Simulation summary

wurtzite ZnSe (P63mc) by GW (G0W0@PBE) → calculated direct gap Eg,dir 2.396 eV [experiment: band gap 2.8 eV (wurtzite)]
zinc-blende CdTe (F-43m) by LDA → calculated direct gap Eg,dir 0.697 eV [experiment: band gap 1.45 eV (298 K)]